Computed values

We ran DFT-PBE on RbVO2 in P4/mmm, tetragonal (keeping the KVO2 lattice) and found that its theoretical E_gap is 0.00 eV.